Simulation summary

AlY₂Si₂ [Immm, orthorhombic]
functional: DFT-PBEsol
mean density of states in a window of roughly ±0.2 eV centred on EF: 0.486 states/eV per atom
polarization-averaged intraband plasma energy: 3.951 eV
⟨ρλ⟩ (orientational average): 16.51 10⁻¹⁶ Ω m²

B19 IrW, (010) plane strained biaxially by -1.5%
functional: r²SCAN+rVV10
mean density of states in a window of roughly ±0.2 eV centred on EF: 0.570 states/eV per atom
avg. Fermi velocity vF: 6.110 10⁵ m/s
energy relative to the unstrained structure: 17.25 meV atom⁻¹
average of the two in-plane principal stresses (tension taken as positive): -12.58 GPa

ordered Ga₀.₂Al₀.₈P [I4̄, tetragonal]
functional: DFT (r2SCAN)
remark: doubtful
average electron effective mass: 0.33 m_0

zinc-blende cobalt mononitride
functional: PET-OMat-S (machine-learned potential)
ΔHf: 0.05 eV/atom

Pb₆SSe₅ [C2/m, monoclinic]
functional: DFT (LDA)
remark: doubtful: the gap is so narrow that the bands may be crossed or inverted
theoretical band-gap energy: 0.02 eV

ordered HfSnSe₁.₅S₂.₅ [Cm, monoclinic]
functional: PET-OMat-S+D3(BJ) (machine-learned potential)
ΔHf: -1.03 eV/atom

NaSrInF6 [P312], at 2.5 GPa
functional: DFT (LDA)
cell volume per atom: 14.4 Å³ per atom

IrCsS₂ [P3̄m1, trigonal]
functional: DFT (LDA)
bulk modulus: 90 GPa

Eu2FeH6 [Fm-3m], +1% biaxial strain in the (001) plane, other dimensions held
functional: MACE-MPA-0 (machine-learned potential)
remark: without LO-TO splitting
highest-frequency Γ mode without LO–TO splitting: 1601 cm-1

CsGaSbH [P3m1]
functional: DFT (r2SCAN)
remark: doubtful: two programs disagree under PBEsol
static dielectric constant: 11.3

K₄H₂O₂BrCl [Pm, monoclinic]
functional: DFT (r2SCAN)
average electron effective mass: 0.45 m_0

dinickel germanide (Ni₂Ge) [P6₃/mmc, hexagonal], (112̄0) plane strained biaxially by -0.5%
functional: r²SCAN+rVV10
mean density of states in a window of roughly ±0.2 eV centred on EF: 0.572 states/eV per atom
energy relative to the unstrained structure: 0.446 meV atom⁻¹
average of the two in-plane principal stresses (tension taken as positive): -1.356 GPa

Sn₂AlAg₃Sr₆ [C2, monoclinic], +2% [001] uniaxial strain
functional: AM05
mean density of states in a window of roughly ±0.4 eV centred on EF: 0.744 states/eV per atom

Y₂N [I4₁/amd, tetragonal]
functional: DFT (r2SCAN)
lowest optical phonon frequency at Γ (imaginary shown as negative): 129.9 cm-1

ordered AuBr₀.₂₅Cl₀.₇₅ [Amm2, orthorhombic]
functional: M05-2X
theoretical minimum direct band gap: 4.729 eV

InB₄N₅ [I4̄m2, tetragonal]
functional: SG4
remark: doubtful
harmonic mean of the directional hole effective masses: 0.913 m_0

AlAuS₂ [C2, monoclinic]
functional: PBE0
theoretical band-gap energy: 3.24 eV

CuNiP [P4/nmm]
functional: DFT (r2SCAN)
D_calc: 7.056 g/cm³
mean NN distance: 2.269 Å
lattice parameter a: 3.611 Å
lattice parameter c: 5.532 Å
mean first-shell distance at the Cu site: 2.262 Å

t-selenium, (0001) plane strained biaxially by +3%
functional: PET-OMat-S+D3(BJ) (machine-learned potential)
lattice thermal conductivity (κxx + κyy + κzz)/3 at 300 K: 1.952 W/m-K
κL (⊥ c, 300 K): 1.005 W/m-K
κL,c(300 K): 3.845 W/m-K
κl,avg (300 K, no isotope scattering): 1.989 W/m-K
measured: unstrained Se (gray (trigonal), P3121): thermal conductivity = 1.31 W/(m K) (in the basal plane, 298 K), thermal conductivity = 4.52 W/(m K) (along c, 298 K); unstrained Se (hexagonal, P3121): thermal conductivity = 0.02 W/(cm K) (300 K)

Sn₅Mg [P6̄2m, hexagonal], +1.5% [0001] uniaxial strain
functional: DFT-PBEsol
remark: without LO-TO splitting
highest-frequency Γ mode without LO–TO splitting: 148 cm-1

1T-niobium ditelluride [P3̄m1, trigonal], -1.5% [11̄00] uniaxial strain
functional: r²SCAN+D3(BJ)
lowest optical phonon frequency at Γ (imaginary shown as negative): 112.3 cm-1

SnLa₂BaO₆ [R3, rhombohedral], constrained to the SrLa₂SnO₆ lattice
functional: hybrid DFT (HSE06)
lowest optical phonon frequency at Γ (imaginary shown as negative): 99.39 cm-1

CdPbSSe [P6₃mc, hexagonal]
functional: DFT-PBEsol
ΔHf: -0.43 eV/atom

NbBiBa₂O₆ [C2/m, monoclinic]
functional: DFT (LDA)
remark: doubtful
harmonic mean of the directional hole effective masses: 0.405 m_0